First-principles data

With r²SCAN+rVV10, we obtain for La4Bi2AsTe (P2/m) a C44 of 50.3 GPa, a C55 of 50.2 GPa, a C66 of 36.1 GPa, a C15 of -21.1 GPa, a C25 of 20.7 GPa and a C35 of 0.2 GPa.

Calculations on SnTaTi2 (P4/mmm, no. 123) with r²SCAN yield a C11 of 191 GPa, a C12 of 132 GPa, a C13 of 95.1 GPa, a C33 of 228 GPa, a C44 of 90.3 GPa and a C66 of 78.9 GPa.

With r²SCAN, we obtain for In2MnBiS6 (P-1, no. 2) a C45 of 1.6 GPa, a C46 of 2.4 GPa and a C56 of -1.4 GPa.

With r²SCAN, we obtain for Sr2Au2In3 (C2/m) a C44 of 27.5 GPa, a C55 of 15.5 GPa, a C66 of 25.0 GPa, a C15 of 6.1 GPa, a C25 of -3.2 GPa and a C35 of 5.1 GPa.

With r²SCAN, we obtain for Ag3SnP7 (P21/m) a C44 of 30.8 GPa, a C55 of 28.1 GPa, a C66 of 45.7 GPa, a C15 of 13.1 GPa, a C25 of -10.8 GPa and a C35 of 2.9 GPa.

With r²SCAN, we obtain for Zn8AuNi2 (C2/m, no. 12) a C46 of 4.2 GPa.

Calculations on LiK2BP2O8 (P2_1/c, no. 14) with r²SCAN yield a C11 of 75.9 GPa, a C12 of 18.8 GPa, a C13 of 41.9 GPa, a C22 of 150 GPa, a C23 of 39.7 GPa and a C33 of 92.6 GPa.

With r²SCAN+U, we obtain for CuMn2Fe3P6O24 (P1, no. 1) a C24 of 9.8 GPa, a C25 of -1.0 GPa, a C26 of 23.8 GPa, a C34 of 6.6 GPa, a C35 of -16.9 GPa and a C36 of 13.7 GPa.

Calculations on Al2GaAg2 (R-3m, no. 166) with r²SCAN yield a C11 of 137 GPa, a C12 of 57.0 GPa, a C13 of 69.8 GPa, a C33 of 176 GPa, a C44 of 42.2 GPa and a C14 of -7.7 GPa.

Calculations on Sn2Ba3P4 (P2_1/c, no. 14) with r²SCAN+rVV10 yield a C44 of 33.6 GPa, a C55 of 33.7 GPa, a C66 of 29.8 GPa, a C15 of -10.6 GPa, a C25 of 10.6 GPa and a C35 of 0.9 GPa.

With r²SCAN, we obtain for In5IrZr (P4/mmm, no. 123) a C11 of 159 GPa, a C12 of 56.6 GPa, a C13 of 75.1 GPa, a C33 of 145 GPa, a C44 of 33.3 GPa and a C66 of 33.0 GPa.

With r²SCAN+U, we obtain for GaInMn2O6 (R3, no. 146) a C15 of -11.9 GPa.

With r²SCAN, we obtain for AgCu3 (Pmmm, no. 47) a C11 of 209 GPa, a C12 of 131 GPa, a C13 of 96.0 GPa, a C22 of 152 GPa, a C23 of 138 GPa and a C33 of 177 GPa.

With r²SCAN, we obtain for GaCo3 (Pmmn, no. 59) a C44 of 31.9 GPa, a C55 of 63.5 GPa and a C66 of 45.4 GPa.

Calculations on NbNa5O5 (C2/c, no. 15) with r²SCAN yield a C46 of 8.0 GPa.

With r²SCAN+U, we obtain for Cr2F7 (Imma, no. 74) a C11 of 140 GPa, a C12 of 46.0 GPa, a C13 of 15.1 GPa, a C22 of 132 GPa, a C23 of 28.9 GPa and a C33 of 18.9 GPa.

Calculations on NiCaSi (P2_1/c, no. 14) with r²SCAN yield a C44 of 36.6 GPa, a C55 of 40.1 GPa, a C66 of 35.2 GPa, a C15 of -9.3 GPa, a C25 of 7.6 GPa and a C35 of -15.6 GPa.

Calculations on Ba3CrZr2O9 (C2/m) with r²SCAN+U yield a C46 of 4.3 GPa.

With r²SCAN+U, we obtain for K3Ni2F7 (I4/mmm) a C11 of 132 GPa, a C12 of 33.0 GPa, a C13 of 33.8 GPa, a C33 of 114 GPa, a C44 of 22.2 GPa and a C66 of 31.7 GPa.

Calculations on IrFe2Hf3 (P4/mmm, no. 123) with r²SCAN yield a C11 of 272 GPa, a C12 of 128 GPa, a C13 of 121 GPa, a C33 of 290 GPa, a C44 of 71.5 GPa and a C66 of 78.3 GPa.

With r²SCAN+U, we obtain for Mn2Tl2O7 (Fd-3m, no. 227) a C11 of 327 GPa, a C12 of 131 GPa and a C44 of 84.1 GPa.

With r²SCAN+rVV10, we obtain for C15H14Cl2CuN6O2 (P-1, no. 2) a C45 of -0.7 GPa, a C46 of -0.8 GPa and a C56 of 0.4 GPa.

With r²SCAN+rVV10, we obtain for ZnF6 (P-1, no. 2) a C44 of 3.9 GPa, a C55 of 8.9 GPa, a C66 of 7.3 GPa, a C14 of 0.3 GPa, a C15 of 2.3 GPa and a C16 of 1.2 GPa.

Calculations on NbHf3C4 (Cmmm, no. 65) with r²SCAN yield a C11 of 534 GPa, a C12 of 115 GPa, a C13 of 138 GPa, a C22 of 572 GPa, a C23 of 114 GPa and a C33 of 535 GPa.